r2SCAN+U gives CaLa3Fe4O12 (Pm) a stiffness coefficient c46 of -3.4 GPa.
r2SCAN+rVV10 gives Cr2TaS6 (C2/m) a stiffness coefficient c11 of 45.9 GPa, a stiffness coefficient c12 of 17.5 GPa, a stiffness coefficient c13 of 41.0 GPa, a stiffness coefficient c22 of 139 GPa, a stiffness coefficient c23 of 17.1 GPa and a stiffness coefficient c33 of 67.6 GPa.
r2SCAN predicts that Y2InSn3 (Cmmm) has a stiffness coefficient c44 of 30.6 GPa, a stiffness coefficient c55 of 46.7 GPa and a stiffness coefficient c66 of 24.4 GPa.
r2SCAN predicts that Na5SnP3 (P21/c) has a stiffness coefficient c11 of 62.7 GPa, a stiffness coefficient c12 of 19.3 GPa, a stiffness coefficient c13 of 25.2 GPa, a stiffness coefficient c22 of 48.4 GPa, a stiffness coefficient c23 of 19.2 GPa and a stiffness coefficient c33 of 56.4 GPa.
r2SCAN predicts that Zr5NbC5 (C2/m) has a stiffness coefficient c11 of 421 GPa, a stiffness coefficient c12 of 102 GPa, a stiffness coefficient c13 of 121 GPa, a stiffness coefficient c22 of 442 GPa, a stiffness coefficient c23 of 101 GPa and a stiffness coefficient c33 of 409 GPa.
r2SCAN predicts that Th2Mn12P7 (P-6) has a stiffness coefficient c11 of 194 GPa, a stiffness coefficient c12 of 37.3 GPa, a stiffness coefficient c13 of 55.9 GPa, a stiffness coefficient c33 of 172 GPa and a stiffness coefficient c44 of 87.0 GPa.
r2SCAN+rVV10 gives Rb2(O2)Br (C2/m) a stiffness coefficient c46 of 1.0 GPa.
r2SCAN gives pseudowollastonite (CaSiO3) (C2/c) a stiffness coefficient c11 of 137 GPa, a stiffness coefficient c12 of 44.7 GPa, a stiffness coefficient c13 of 71.1 GPa, a stiffness coefficient c22 of 135 GPa, a stiffness coefficient c23 of 72.6 GPa and a stiffness coefficient c33 of 170 GPa.
r2SCAN predicts that Mg3NiRh2In3 (P-62m) has a stiffness coefficient c11 of 165 GPa, a stiffness coefficient c12 of 91.8 GPa, a stiffness coefficient c13 of 69.8 GPa, a stiffness coefficient c33 of 118 GPa and a stiffness coefficient c44 of 42.2 GPa.
r2SCAN+U gives Na2NiCrF7 (Imma) a stiffness coefficient c44 of 44.2 GPa, a stiffness coefficient c55 of 30.5 GPa and a stiffness coefficient c66 of 41.9 GPa.
r2SCAN gives La2Ir3PdAl4 (P-4m2) a stiffness coefficient c11 of 166 GPa, a stiffness coefficient c12 of 103 GPa, a stiffness coefficient c13 of 115 GPa, a stiffness coefficient c33 of 173 GPa, a stiffness coefficient c44 of 40.3 GPa and a stiffness coefficient c66 of 27.2 GPa.
r2SCAN gives CaIn2Ga (P4/mmm) a stiffness coefficient c11 of 81.1 GPa, a stiffness coefficient c12 of 29.7 GPa, a stiffness coefficient c13 of 27.7 GPa, a stiffness coefficient c33 of 70.6 GPa, a stiffness coefficient c44 of 31.1 GPa and a stiffness coefficient c66 of 31.4 GPa.
r2SCAN gives NaCd2GaS4 (I-42m) a stiffness coefficient c11 of 76.2 GPa, a stiffness coefficient c12 of 44.3 GPa, a stiffness coefficient c13 of 45.9 GPa, a stiffness coefficient c33 of 49.0 GPa, a stiffness coefficient c44 of 25.9 GPa and a stiffness coefficient c66 of 17.2 GPa.
r2SCAN predicts that W2Ga2Al7 (C2/m) has a stiffness coefficient c44 of 78.6 GPa, a stiffness coefficient c55 of 72.5 GPa, a stiffness coefficient c66 of 61.3 GPa, a stiffness coefficient c15 of 25.3 GPa, a stiffness coefficient c25 of -5.0 GPa and a stiffness coefficient c35 of 8.9 GPa.
r2SCAN predicts that Cu2PtGa (P4/mmm) has a stiffness coefficient c11 of 228 GPa, a stiffness coefficient c12 of 177 GPa, a stiffness coefficient c13 of 148 GPa, a stiffness coefficient c33 of 217 GPa, a stiffness coefficient c44 of 63.7 GPa and a stiffness coefficient c66 of 78.2 GPa.
r2SCAN+rVV10 predicts that C14H12N4PbS2 (Pc) has a stiffness coefficient c11 of 15.9 GPa, a stiffness coefficient c12 of 11.2 GPa, a stiffness coefficient c13 of 9.7 GPa, a stiffness coefficient c22 of 19.5 GPa, a stiffness coefficient c23 of 11.5 GPa and a stiffness coefficient c33 of 41.4 GPa.